First-principles data

crystal, space group, method, remark, formation energy [eV/atom]
Ba2LaAsO6, Fm-3m, r²SCAN, -, -2.82
KZn2Cd2As3, R-3m, GGA-PBEsol, -, -0.18
LiMgPdSn, F-43m, r²SCAN, -, -0.60
Pb4ZnS3Se2, R3m, AM05, -, -0.46
Cu2Ag2In, Cm, r²SCAN+D4, -, 0.05
Zn2Mn2S3Te, Pm, LDA, -, -0.38
wurtzite-derived Mg2PN3, -, HSE06, -, -1.08
WRuCo2, I-4m2, revTPSS, doubtful: it includes the strain energy of another functional's geometry, 0.05